tetragonal TiNi$_4$P$_2$ (P4$_2$/mnm)
functional: DFT (r2SCAN)
first-step mass gain due to Mg uptake: 2.5 %

PrPd2As2 (I4/mmm)
functional: DFT (r2SCAN)
first-step mass gain due to Mg uptake: 2.4 %

orthorhombic Er$_6$Pd$_2$Al (Immm)
functional: DFT (r2SCAN)
first-step mass gain due to Mg uptake: 2.0 %

rhombohedral Zr$_3$N (R-3c)
functional: DFT (r2SCAN)
first-step mass gain due to Mg uptake: 8.4 %

NaWO3 (Pm-3m)
functional: DFT (r2SCAN)
first-step mass gain due to Mg uptake: 2.4 %

MnN (F-43m)
functional: r2SCAN+rVV10
first-step mass gain due to Mg uptake: 8.8 %

cubic BaNpO$_3$ (Pm-3m)
functional: DFT (r2SCAN)
first-step mass gain due to Mg uptake: 17.3 %